Computed values

According to LAK on r2SCAN geometries, a Zn atom (bonded to 3 O; 3.47 Å from the defect) at an O vacancy (charge 0; the missing O was bonded to 1 In, 1 Ga and 2 Zn; nearest metals In at 1.5 Å, Zn at 2.2 Å, Zn at 2.3 Å, Ga at 2.7 Å and Zn at 3.5 Å) in amorphous In-Ga-Zn oxide (In:Ga:Zn = 1:1:2) (remark: such values missed their lab check; a learned potential made the glass) has a quadrupole coupling C_Q of ⁶⁷Zn of 51.0 MHz.

According to r2SCAN, a Zn atom (bonded to 5 O; 3.94 Å from the defect) at an O vacancy holding two H (charge +2; as one H on metal and a hydroxyl; the missing O was bonded to 2 In, 1 Ga and 1 Zn; nearest metals Ga at 1.7 Å, In at 2.2 Å, Zn at 2.6 Å, In at 2.7 Å and Ga at 3.7 Å) in amorphous mixed oxide of indium, gallium and zinc in the atomic proportions 1:3:2 (remark: such values missed their lab check; a learned potential made the glass) has a quadrupole coupling C_Q of ⁶⁷Zn of 10.3 MHz and a field-gradient asymmetry η of 0.69.

At the LAK on r2SCAN geometries level, a Zn atom (bonded to 5 O at 1.91 to 2.45 Å) in InGaZnO4 (amorphous, quench rate = 3 K/ps) (quenched sample no. 1, free of defects) (remark: such values missed their lab check; a learned potential made the glass; the sign means little, as η is near 1) shows a quadrupole coupling C_Q of ⁶⁷Zn of 19.0 MHz.

According to HSE06 on r2SCAN geometries, a Zn atom (neighbours O at 1.90, 1.90 and 1.94 Å; nearest metal Zn at 2.97 Å; 2.58 Å from the defect) at an O vacancy (charge +2; the missing O was bonded to 2 Ga and 1 Zn; nearest metals Zn at 2.6 Å, Ga at 2.9 Å, Ga at 3.0 Å, Ga at 3.1 Å and Ga at 3.2 Å) in amorphous gallium-zinc oxide (2:1 Ga:Zn) (remark: such values missed their lab check; a learned potential made the glass) has a quadrupole coupling C_Q of ⁶⁷Zn of 47.3 MHz and a field-gradient asymmetry η of 0.10.